Calculated properties

ScNbO4 (space group P-4m2) was studied in MACE-MPA-0 (machine-learned potential), where its volume per atom equals 10.9 A^3/atom. Within DFT (r2SCAN), orthorhombic AgInSnO₄ (space group Pmc2₁) is found to have a volume per atom of 13.2 A^3/atom. monoclinic Al₄PAs₂Sb (space group Pm) was studied in GFN1-xTB (tight binding), where its volume per atom equals 22.3 A^3/atom. TaIr3O8 (space group Cmmm) (-0.75% uniaxial strain along [001]) was studied in SevenNet-l3i5 (machine-learned potential), where its volume per atom equals 11.3 A^3/atom.